First-principles data

formula, space group, method, result
AuNbSe4, "C2/m, #12", r²SCAN+rVV10, formation energy -0.4 eV/atom
CrSeBr, "P-3m1, #164", r²SCAN+rVV10, formation energy -1.0 eV/atom
CsLiMgH4, P63mc, DFT-r2SCAN, density 2.66 g/cm³; energy above competing phases 27 meV/atom; cohesive energy 2.25 eV/atom
BeMnAl2O6, "Pnma, #62", "a learned potential, Reuss's bound at 300 K, on a structure that the potential relaxed and DFT didn't", Reuss bulk modulus at 300 K by a learned potential 230.3 GPa